Computed values

With r2SCAN meta-GGA, we obtain for LaCuAu4Al2 (space group R-3m) a partial DOS of La 5d states at EF per eV and La atom of 0.63, a partial DOS of La 4f states at EF per eV and La atom of 0.076, a partial DOS of Cu 3d states at EF per eV and Cu atom of 0.089, a partial DOS of Au 5d states at EF per eV and Au atom of 0.086 and a partial DOS of Al 3p states at EF per eV and Al atom of 0.42.
Calculations on Mg3Au2 (space group P-3m1) with r2SCAN meta-GGA yield a reflectance trough wavelength of 720 nm and a R at the reflectance dip of 58 %.